Computed values

According to DFT (PBEsol), Nb3Mo3GaGe (R3) (on the lattice of Nb3Mo3SnGe) has a density of states within about 0.2 eV of the Fermi energy of 0.677 states/eV per atom, an arithmetic mean of the Voigt and Reuss shear moduli of 94.94 GPa, an aggregate Young's modulus Y (VRH) of 242.4 GPa, a single-crystal elastic constant C11 of 303.7 GPa, a single-crystal elastic constant C12 of 115.1 GPa and a single-crystal elastic constant C13 of 125.4 GPa. At the TPSS level, BaBiHgRb (F-43m) shows a volume of 39.2 Å3/atom.